| crystal | case | method | remark | minimum formation energy across sites in the -1 charge state (O–H configuration with two electrons trapped nearby) [eV] |
|---|---|---|---|---|
| H_i in low-density a-InGaZnO4 (ρ = 5.24 g/cm³) | structure 6, 168 atoms per cell, E_F = E_C, μ = ½E(H2) | DD-PBE0 | a learned potential made the glass; not checked against measurements; includes a lasting rearrangement of the glass | -0.76 |